We ran DFT (r2SCAN) on Sr4Ta2O9 [P2_1/c, #14] and found that its m* of holes at 4° from the a-axis is 5.0 m0, its hole effective mass along [010] is 6.0 m0 and its hole mass 4° off the ab-plane normal is 9.4 m0.